First-principles data

- FrAgAu2S2 [C2/m]: r2SCAN+rVV10 Au NQCC (absolute value) 667 MHz, position of the highest-frequency peak in the gold NQR spectrum 334 MHz
- Ba5Mg2In [Pbam]: DFT (r2SCAN) In NQCC (absolute value) 106 MHz, position of the highest-frequency peak in the indium NQR spectrum 17.6 MHz
- Tl2AgHgCl6 [C2/m]: r2SCAN+rVV10 Hg NQCC (absolute value) 407 MHz, position of the highest-frequency peak in the mercury NQR spectrum 205 MHz
- Ca2Au2Pb [P4/mbm]: DFT (r2SCAN) Au NQCC (absolute value) 314 MHz, position of the highest-frequency peak in the gold NQR spectrum 159 MHz
- Cs3NaAu2As2 [Pm]: r2SCAN+rVV10 Au NQCC (absolute value) 688 MHz, position of the highest-frequency peak in the gold NQR spectrum 345 MHz
- LiAuCm4O8 [Cmmm]: DFT (r2SCAN) Au NQCC (absolute value) 322 MHz, position of the highest-frequency peak in the gold NQR spectrum 161 MHz
- Mg2Ir2B [Immm]: DFT (r2SCAN) Ir NQCC (absolute value) 616 MHz, position of the highest-frequency peak in the iridium NQR spectrum 325 MHz
- BaAuScTe3 [C2/m]: r2SCAN+rVV10 Au NQCC (absolute value) 105 MHz, position of the highest-frequency peak in the gold NQR spectrum 54.7 MHz
- CaLa6Mg2 [C2/m]: DFT (r2SCAN) Mg NQCC (absolute value) 0.786 MHz, position of the highest-frequency peak in the magnesium NQR spectrum 0.225 MHz
- LaAuOTe [Cmme]: DFT (r2SCAN) Au NQCC (absolute value) 370 MHz, position of the highest-frequency peak in the gold NQR spectrum 189 MHz, asymmetry parameter η of the O EFG tensor 0.78, O NQCC (absolute value) 0.213 MHz, position of the highest-frequency peak in the oxygen NQR spectrum 0.059 MHz
- NaOsO4 [I41/a]: DFT (r2SCAN) Os NQCC (absolute value) 201 MHz, position of the highest-frequency peak in the osmium NQR spectrum 101 MHz
- W2RhIr [Pmmm]: DFT (r2SCAN) Ir NQCC (absolute value) 131 MHz, position of the highest-frequency peak in the iridium NQR spectrum 67.3 MHz
- Mg3IrPd2Sn3 [P-62m]: DFT (r2SCAN) Ir NQCC (absolute value) 307 MHz, position of the highest-frequency peak in the iridium NQR spectrum 154 MHz, principal component of the electric field gradient at the palladium site 0.02 ×10²¹ V/m²
- LiHgGaCl4 [C2/m]: r2SCAN+rVV10 Hg NQCC (absolute value) 16.8 MHz, position of the highest-frequency peak in the mercury NQR spectrum 8.54 MHz
- La2CuAu [Pmn21]: DFT (r2SCAN) Au NQCC (absolute value) 305 MHz, position of the highest-frequency peak in the gold NQR spectrum 156 MHz
- MgHg2Cd2Se5 [I-4m2]: r2SCAN+rVV10 Hg NQCC (absolute value) 15.4 MHz, position of the highest-frequency peak in the mercury NQR spectrum 7.71 MHz, asymmetry parameter η of the Cd EFG tensor 0.66
- BaAu2Ga3 [P6/mmm]: DFT (r2SCAN) Au NQCC (absolute value) 225 MHz, position of the highest-frequency peak in the gold NQR spectrum 113 MHz
- NaLa4AuO8 [Cmmm]: DFT (r2SCAN) Au NQCC (absolute value) 369 MHz, position of the highest-frequency peak in the gold NQR spectrum 185 MHz
- CaIrO3 [R-3c]: DFT (r2SCAN) Ir NQCC (absolute value) 169 MHz, position of the highest-frequency peak in the iridium NQR spectrum 84.6 MHz
- CsOsTaO6 [Imma]: DFT (r2SCAN) Os NQCC (absolute value) 300 MHz, position of the highest-frequency peak in the osmium NQR spectrum 155 MHz
- BaIr6Ga12 [R-3m]: DFT (r2SCAN) Ir NQCC (absolute value) 185 MHz, position of the highest-frequency peak in the iridium NQR spectrum 103 MHz
- CsHgBeF6 [C2]: DFT (r2SCAN) Hg NQCC (absolute value) 95.9 MHz, position of the highest-frequency peak in the mercury NQR spectrum 48.8 MHz
- La4PtAgAu2 [R-3m]: DFT (r2SCAN) Au NQCC (absolute value) 47.0 MHz, position of the highest-frequency peak in the gold NQR spectrum 23.5 MHz
- LaIr4Ge6 [I-42m]: DFT (r2SCAN) Ir NQCC (absolute value) 188 MHz, position of the highest-frequency peak in the iridium NQR spectrum 97.7 MHz